Calculated properties

Task: estimate the DFT-r2SCAN result for LaYGa2 [Amm2].
Answer: colour CIELAB (L*) 76, colour CIELAB (a*) 0.00, colour CIELAB (b*) 1 and colour CIELAB (C*) 1

Task: estimate the DFT-r2SCAN result for V3GaNiSe8 [R3m, no. 160].
Answer: elastic constant (C11) 116 GPa, elastic constant (C12) 37.6 GPa, elastic constant (C13) 29.7 GPa, elastic constant (C33) 109 GPa, elastic constant (C44) 27.0 GPa and elastic constant (C14) 5.9 GPa

Task: estimate the DFT-r2SCAN result for CuYOS [P2_1, no. 4].
Answer: energy of formation -2.14 eV per atom

Task: estimate the DFT-r2SCAN result for Hf3TaAl8 [R3m].
Answer: nearest neighbours (Al–Al) 2.59 Å, nearest neighbours (Hf–Al) 3.02 Å and nearest neighbours (Ta–Al) 3.04 Å